Computed values

| compound | method | adatom–Pt bond length (shortest) at the lowest-barrier diffusion transition state [angstrom] | transition-state height above the clean surface's topmost atom, for the lowest-barrier hop [angstrom] | Bader charge in the transition state (TS) of the easiest hop [e] | adatom spin moment magnitude (Hirshfeld) at the lowest-barrier hopping saddle point [μB] |
|---|---|---|---|---|---|
| a single Ta adatom on Pt(111) under 3% of biaxial tension | PBEsol | 2.33 | 1.53 | 1.36 | 0.00 |